Computed values

low-density amorphous structure of InGaZnO4 at 5.24 grams per cubic centimetre, O atom (bonded to 3 In and 1 Zn; to 2 In and 2 Zn without the defect; 2.54 Å from the defect) at an O vacancy holding one H (charge -1; as H on metal; the missing O was bonded to 2 In and 1 Zn; nearest metals In at 1.6 Å, In at 1.8 Å, Zn at 2.2 Å, Zn at 2.6 Å and In at 3.4 Å) by r²SCAN (remark: such values missed their lab check; a learned potential made the glass; metals trap two of the electrons, and in HSE06 such forms are almost never as stable as charge +1) -> ¹⁷O C_Q 1.87 MHz, asymmetry ηQ of the quadrupole coupling tensor 0.58